DFT results

Crystal; System; Functional; Remark; Soft-mode frequency along a [cm-1]; Soft-mode frequency along b [cm-1]; Soft-mode frequency along c [cm-1]; Soft-mode share of the ionic permittivity along a; Soft-mode share of the ionic permittivity along b; Soft-mode share of the ionic permittivity along c
Ruddlesden-Popper Sr4Sn3O10; stress-free, space group P21/c, the ideal Ruddlesden-Popper cell's axes a ≤ b; r2SCAN+rVV10; "this method missed its lab check; the Ruddlesden-Popper cell can't hold tilts that may lower it"; 127; 127; 154; 0.16; 0.16; 0.16
rock-salt CaO with 8 Ba for Ca in 16 formula units; one quasi-random cell, stress-free, space group P1, pseudocubic axes a ≤ b ≤ c; r2SCAN+rVV10; this method missed its lab check; 147; 156; 171; 0.08; 0.15; 0.10
(La, Na) co-doped Ruddlesden-Popper Sr4Ti3O10 (1 La and 1 Na on Sr sites per 2 formula units); lowest arrangement found, stress-free, space group P1, the ideal Ruddlesden-Popper cell's axes a ≤ b; DFT (LDA); "the same calculation in r2SCAN+rVV10 missed its lab check; the Ruddlesden-Popper cell can't hold tilts that may lower it; the cell is polar, so this may be a frozen ferroelectric's response"; 111; 108; 351; 0.15; 0.16; 0.38
BaTiO3 (perovskite, 8 f.u.) with 1 In-for-Ti and 1 Nb-for-Ti substitutions; lowest arrangement found, stress-free, space group Cm, pseudocubic axes a ≤ b ≤ c; DFT (LDA); "the same calculation in r2SCAN+rVV10 missed its lab check; the cell is polar, so this may be a frozen ferroelectric's response"; 110; 110; 168; 0.15; 0.15; 0.20
Ruddlesden-Popper form of Sr4Hf3O10; (001) film at +2% biaxial strain, space group P21/c, the ideal Ruddlesden-Popper cell's axes a ≤ b; DFT-PBEsol; "the same calculation in r2SCAN+rVV10 missed its lab check; the Ruddlesden-Popper cell can't hold tilts that may lower it; r2SCAN+rVV10 missed a lab check of how strain shifts anatase's soft mode"; 90; 90; 123; 0.21; 0.21; 0.15
perovskite cell of 8 BaZrO3 units with co-substitution of 1 Zr by In and 1 O by F; lowest arrangement found, stress-free, space group Pm, pseudocubic axes a ≤ b ≤ c; DFT (LDA); "the same calculation in r2SCAN+rVV10 missed its lab check; the cell is polar, so this may be a frozen ferroelectric's response"; 115; 103; 129; 0.39; 0.39; 0.30
perovskite cell of 8 SrZrO3 units with co-substitution of 1 Zr by Zn and 2 Sr by La; lowest arrangement found, stress-free, space group P1, pseudocubic axes a ≤ b ≤ c; DFT-PBEsol; "the same calculation in r2SCAN+rVV10 missed its lab check; the cell is polar, so this may be a frozen ferroelectric's response"; 116; 151; 207; 0.12; 0.09; 0.10
perovskite cell of 8 BaTiO3 units with co-substitution of 2 Ba by Ca and 2 Ti by Hf; one quasi-random cell, stress-free, space group Cm, pseudocubic axes a ≤ b ≤ c; r2SCAN+rVV10; "this method missed its lab check; the cell is polar, so this may be a frozen ferroelectric's response"; 178; 178; 154; 0.13; 0.13; 0.16